DFT results

DD-r²SCAN predicts that La on Al's site next to a vacancy of O in α-Al2O3 in R-3c (net spin 0 μB at charge 0 and 1 μB at charge -1) (remark: such values missed their lab check) has an E(q = 0, R_eq of q = -1) − E(q = 0, R_eq of q = 0) of 1.34 eV, a S_HR in charge state 0, from the geometry of charge state -1 of 28, an accepting-mode phonon energy ħΩ for charge state 0, along the 0/-1 configuration coordinate of 38 meV, an E(q = -1, R_eq of q = 0) − E(q = -1, R_eq of q = -1) of 1.38 eV, a S_HR in charge state -1, from the geometry of charge state 0 of 29 and an accepting-mode phonon energy ħΩ for charge state -1, along the 0/-1 configuration coordinate of 39 meV.